DFT results

[DFT (PBE)] In2Al2As2SbP in Pm, -1% equibiaxial strain in (100): longest P–neighbour distance in the first coordination sphere = 2.628 Å, out-of-plane strain ε⊥ for the (100) orientation = 0.993 %
[DFT (r2SCAN)] Th2P2SeS in P2_1/m, at a pressure of 4 GPa: longest P–neighbour distance in the first coordination sphere = 3.171 Å, ΔV/V = -3.808 %
[DFT (PBEsol)] Nb2AsP in Imm2: longest P–neighbour distance in the first coordination sphere = 2.548 Å
[DFT (r2SCAN)] Ga3AlN2P2 in Cm, -0.8% uniaxial strain along [010]: longest P–neighbour distance in the first coordination sphere = 2.345 Å, average lateral strain = 0.192 %